Computed values

HSE06 hybrid DFT predicts that hydrogen adatom on a single layer of InSe in vacuum, with no substrate (remark: the same atoms are lower as another defect; not checked against measurements) has a binding energy of the free neutral atom to the sheet (positive if bound) of 0.56 eV.

r2SCAN ΔSCF on r2SCAN+rVV10 geometries predicts that an F atom (in F4W; bonded to W; one of 2 alike) of the adsorbed product of the step WF5* → WF4* + F* (earlier: WF6 dissociates at its bond to F) on bare Ru(0001) (coverage 0.99 per nm²) (remark: not checked against measurements; the product may have lower forms) has a F 1s binding energy shift relative to F bonded to W in gas-phase WF$_6$ (work function of the adsorbate-free surface added) of -3.69 eV, a F 1s BE shift, initial-state part (adsorbate-free surface WF added, reference: F bonded to W in gas-phase WF$_6$) of -1.02 eV and a final-state term of ΔBE(F 1s) vs. F bonded to W in gas-phase WF$_6$, after adding the work function Φ of the adsorbate-free surface of -2.67 eV.

r2SCAN+rVV10 predicts that the reaction O(surface) + 2 HCl(g) → 2 Cl(surface) + H2O(g) on rearranged form of bare β-Ga2O3(010), after replacing 2.9 O per nm² by 2 Cl each (1.37 nm² cell) (remark: not checked against measurements; a rebuilt layer, which a real surface needn't reach) has a mean reaction energy between zero coverage and this coverage of -2.42 eV and a mean ΔE$_{rxn}$ from 0.7 nm⁻² up to this coverage of -2.21 eV.

RPBE//rev-vdW-DF2 gives SiF$_3$* → SiF$_2$* + F* on the Si-terminated tetragonal MoSi$_2$(112) surface (remark: not checked against measurements) a reaction energy with each species adsorbed separately of 0.19 eV.

HSE06 hybrid DFT predicts that interstitial O in bixbyite In2O3 (space group Ia-3) (charge -1, spin 1/2, about C1 symmetry, nucleus: O with 4 In at 2.14 to 2.21 Å, 2.67 Å from the atom with the most spin) (remark: this charge is never the stable one) has an isotropic ¹⁷O hyperfine constant A$_{iso}$ of -9.83 MHz, a uniaxial hyperfine constant b of the oxygen-17 nucleus (A∥ = a + 2b) of -7.84 MHz, a ¹⁷O nuclear quadrupole coupling e²Qq/h of 1.42 MHz, a quadrupole asymmetry parameter of 0.63, a Voronoi spin population of the atom of 0.042 electrons and a spin-up minus spin-down s occupation in the atom's PAW sphere of 0.002 electrons.

RPBE predicts that 4 atomic planes of cubic (rock-salt) TaC(001) sandwiched between two fcc Rh(111) electrodes (listed from the bottom up, matched at 5:3:5 surface cells, strained by up to 2.9%, each crystal's close-packed rows turned from the last one's by 14° then 14°, the two leads aligned) (remark: the same calculation in r2SCAN missed its lab check; an idealized interface) has a work of adhesion between the TaC and the upper Rh of 2.47 J m-2.

r2SCAN + Boltzmann transport with a constant mean free path gives LuSn2 (space group Cmcm) (r2SCAN structure, axes c < a < b) (remark: this method missed its lab check; the mean Hall coefficient's sign depends on the scattering that is assumed; the bands' parts of the mean Hall coefficient nearly cancel, so unequal scattering could change even its sign) an ordinary low-field Hall coefficient R$_H$ for B ∥ a at 295 K (negative for electrons) of 0.631 ×10⁻¹⁰ m³/C, an ordinary low-field Hall coefficient R$_H$ for B ∥ b at 295 K (negative for electrons) of -0.238 ×10⁻¹⁰ m³/C, a low-field ordinary R$_H$ (295 K, H ∥ c) of -0.082 ×10⁻¹⁰ m³/C and a 295 K ordinary Hall coeff. (low field, avg. over directions, − for electrons, + for holes) of 0.104 ×10⁻¹⁰ m³/C.

ωB97M-V//r2SCAN+rVV10 with a CCSD(T) cluster correction predicts that the ligand transfer F* + Hacac → acac* + HF, which hands acac to a top Si atom (originally bonded to 3 O and 1 F) on crystalline SiO$_2$ in the α-cristobalite form, (101) face, with 4.9 F atoms/nm² (1.63 nm² cell) (remark: not checked against measurements) has an energy of adsorption before the reaction step (negative if bound) of -0.56 eV and an energy change from the separated reactants to the products as adsorbed, desorption not included of 0.26 eV.

DFT (PBEsol) predicts that TiO$_2$ with a rutile-type crystal structure ((111) film at 0% biaxial strain, space group I212121, the ideal rutile cell's axes a ≤ b, single domain at 0 K and fixed strain) (remark: the same calculation in r2SCAN+rVV10 missed its lab check; its symmetry isn't settled; undoped rutile TiO2 comes out much too soft) has a ΔD/(ε$_0$ ΔE) normal to the film between E = ±1 MV/cm of 335, a change in out-of-plane polarization from 0 to 1 MV/cm of 29.54 μC/cm2 and an out-of-plane energy storage density at 1 MV/cm of 9.85 J/cm³.

r2SCAN meta-GGA predicts that an In atom (bonded to 5 O at 2.06 to 2.21 Å) (the 3rd highest in coupling of 3 such) in non-crystalline In–Ga–Zn oxide with [In]:[Ga]:[Zn] = 10:1:1 (defect-free, quenched sample 1) (remark: such values missed their lab check, which had only other elements; a learned potential made the glass) has a quadrupole coupling constant C_Q of ¹¹⁵In of -280 MHz and a η (EFG) of 0.42.

DFT-LDA predicts that w-Ga$_{0.75}$Sc$_{0.25}$N:La with La at 12.5% of cation sites (stress-free, one quasi-random Ga30Sc12La6N48 cell, single domain) (remark: the same calculation in r2SCAN+rVV10 missed its lab check) has a piezoelectric charge constant d33 of 18.9 pm/V, a piezoelectric charge constant d31 of -7.8 pm/V, a piezoelectric charge constant d15 of -6.6 pm/V and a d33,f (clamped film, along c) of 10.24 pm/V.

LAK with a full core hole on r2SCAN geometries predicts that a hydroxyl's O at interstitial H (charge +1) in amorphous-phase InGaZnO$_4$ (remark: such values missed their lab check; a learned potential made the glass; some sites aren't minima in HSE06; some sites include a lasting rearrangement of the glass) has a centroid of the O K-edge X-ray absorption spectrum from 528 to 548 eV, broadened by 1 eV, aligned to the experimental peak of ZnO and averaged over the 4 O sites coordinated by 1 In and 1 Zn of 539.29 eV, a centroid of the O K-edge X-ray absorption spectrum from 528 to 548 eV, broadened by 1 eV, aligned to the experimental peak of ZnO and averaged over the 11 O sites coordinated by 1 In and 2 Zn of 539.47 eV, a chemical shift of the O K-edge NEXAFS onset from the same atom's defect-free value, mean across 61 sites of 1.96 eV, a change in onset energy of an atom's O K-edge absorption on introducing the defect, lowest of 61 sites of 1.20 eV, a defect-induced shift of the O K-edge XAS onset for the same atom (highest of 61 sites) of 2.87 eV and an O K-edge onset shift std. dev. (1σ, 61 sites) of 0.36 eV.